| Crystal | Symmetry | Case | Method | Remark | Result | expt. |
|---|---|---|---|---|---|---|
| MnMg₂Se₃ | #12 | under biaxial strain of +2% in the (100) plane, other dimensions fixed | PBEsol | - | total magnetic moment per atom 0.00 Bohr magnetons per atom | - |
| Ti₄Zr₃N₇ | #71 | - | PBEsol | - | D(E) averaged from about 0.4 eV below to about 0.4 eV above EF 0.387 states/eV per atom | - |
| erbium orthovanadate (ErVO₄) | #119 | at the lattice parameters of ErTaO₄ | r²SCAN | - | total magnetic moment per atom 0.50 Bohr magnetons per atom | - |
| Zn₂CdS₃ | #44 | - | Stillinger-Weber (force field) | - | V/N 21.3 A^3/atom | - |
| Co3Ni2Si10 | C2/m | +2% uniaxial strain along [001], other dimensions held | PBEsol | - | D(E) averaged from about 0.4 eV below to about 0.4 eV above EF 0.224 states/eV per atom; strain energy per atom 5.236 meV atom⁻¹; uniaxial stress (tension positive) 6.385 GPa | - |
| AlBP₂ | #115 | - | r2SCAN+rVV10 | - | ΔEf -0.34 eV/atom | - |
| ordered Sc₀.₇₅Ga₀.₂₅N | #65 | at the lattice parameters of Sc₃InN₄ | WC | - | calculated Eg^dir 0.567 eV | - |
| VAgKO₃ | #63 | - | r²SCAN | - | largest atomic spin magnetic moment 1.040 μ_B | - |
| Cd2SSe | P-6m2 | +1.2% biaxial strain in the (0001) plane | HSE06 | - | calculated bandgap 0.65 eV | - |
| ordered AlAs₀.₅Sb₀.₅ | #160 | under biaxial strain of -1.6% in the (0001) plane | PBE | - | electron effective mass 0.10 m_e | - |
| Mn2Ni | I4/mmm | - | WC | not the ground state | D(E) averaged from about 0.2 eV below to about 0.2 eV above EF 1.490 states/eV per atom; average Fermi velocity 2.459 10⁵ m/s; spin polarisation near the Fermi level 15.77 %; largest atomic spin magnetic moment 1.058 μ_B | - |
| ordered Hf₀.₂₅Zr₀.₇₅S₂ | #15 | - | PBE | - | V/N 21.0 A^3/atom | - |
| MnTe | Cmc21 | - | RPBE | - | total magnetic moment per atom 0.00 Bohr magnetons per atom | - |
| arsenic triselenide (As₂Se₃) | - | isolated sheet, at the lattice parameters of Sb₂Se₃ | RPBE | - | electron affinity 5.03 eV | - |
| SnIn₃Ag₃Sb | #6 | under biaxial strain of +1.2% in the (010) plane | r²SCAN | - | calculated bandgap 0.00 eV | - |
| Mo3Mn5Ni3Al | P3m1 | - | PBE | - | a-axis lattice constant 4.725 angstrom; c-axis length 7.615 angstrom | - |
| Cu5ClBr4 | I4/mmm | - | PBEsol+D3 | doubtful | electron effective mass 0.34 m_e | - |
| Hf₄S₃Te₃Se₂ | - | isolated sheet, +2% in-plane biaxial strain | PET-MAD-S 1.6 (machine-learned potential) | - | strain energy per atom 7.105 meV atom⁻¹; average in-plane stress σ2D (+ tensile, − compressive) 1.307 N/m | - |
| ordered Mo₀.₅W₀.₅Te₂ | #12 | -1.5% uniaxial strain parallel to [010] | LDA | - | calculated bandgap 0.75 eV | - |
| Zr₂Hf₃CN₄ | #160 | at the lattice parameters of Hf₃Ti₂CN₄ | PBE | doubtful | D(E) averaged from about 0.2 eV below to about 0.2 eV above EF 0.289 states/eV per atom | - |
| Al₃Cu₄PtRu₄ | #8 | under biaxial strain of -1% in the (001) plane | PBE | - | D(E) averaged from about 0.4 eV below to about 0.4 eV above EF 0.806 states/eV per atom; spin polarisation near the Fermi level -2.84 %; largest atomic spin magnetic moment 0.263 μ_B; strain energy per atom 2.133 meV atom⁻¹; average in-plane stress (tensile positive) -2.613 GPa | - |
| WFeZn2 | P4/mmm | - | PET-OMat-S (machine-learned potential) | - | V/N 14.1 A^3/atom | - |
| Zn₃MgS₃Se | #160 | +1.5% uniaxial strain parallel to [1-100] | PET-OMAD-S (machine-learned potential) | - | strain energy per atom 1.081 meV atom⁻¹; uniaxial stress (tension positive) 1.138 GPa | - |
| alpha-quartz germanium dioxide | - | pressurized to 3 GPa | PBEsol | - | a-axis lattice constant 4.835 angstrom; c-axis length 5.626 angstrom; theoretical density 4.576 g/cm³; ΔV/V0 -7.062 % | GeO2 (α, quartz type (C8), P3121) at ambient pressure: a = 4.99, c = 5.65 Å; GeO2 (α-quartz type, P3121) at ambient pressure: density = 4.228 g/cm³ (298 K) |